Simulation summary

Within PBEsol, tetragonal Ta3Ga2 [P4/mbm, no. 127] is found to have a volume of 16.2 Å3/atom.